First-principles data

1. monoclinic GeSi$_2$Se$_6$ (space group No. 15), T/K = 300: r²SCAN+rVV10 lattice thermal conductivity κ$_L$ 1.8 W/(m K), lattice contribution to thermal conductivity in the isotopically pure limit 1.8 W/(m K), κ$_{ph}$ with boundary scattering for 100 nm grains 1.3 W/(m K), thermal diffusivity of the lattice 1.2 mm²/s, volumetric specific heat at constant volume 1.45 MJ/(m³ K), heat-capacity-weighted anharmonic phonon linewidth as a percentage of frequency 1.5